Computed values

- ordered Al0.5Ga0.5 (space group R-3m, No. 166), (0001) plane strained biaxially by -1%: MACE-MPA-0 (machine-learned potential) (remark: without LO-TO splitting) top optical phonon 216 cm⁻¹
- VAu (space group P4/mmm), -1.5% uniaxial strain along [001]: OFR2 volume 15 Å³ per atom